Simulation summary

asymmetric 22.6° grain boundary (13 -11 3)/(7 13 -9) (Σ13) in fcc Rh; LAK + Landauer transport (remark: the same calculation in r2SCAN missed its lab check); specific resistance 0.384 fΩ m²; mean electron reflection probability (incident from the (13 -11 3) grain) 47.4 %; mean electron reflection probability (incident from the (7 13 -9) grain) 46.5 %; Landauer conductance per area 1.222 ×10¹⁵ S/m²